At the SevenNet-l3i5+D3(BJ) (machine-learned potential) level, orthorhombic MnTiCaSrO$_6$ in Pmmm shows a maximum zone-centre phonon frequency ω$_{max}$ of the modelled cell of 762.7 cm^-1. According to PET-MAD-S 1.6 (machine-learned potential), a neutral Li interstitial in CSi9 in I-4m2 (50-atom cell, C-rich) has an E$_f$ of -0.18 eV.